DFT results

| compound | symmetry | functional | electronic permittivity by r2SCAN |
|---|---|---|---|
| Ac3AlO6 | Cmc2_1, #36 | r2SCAN | 3.70 |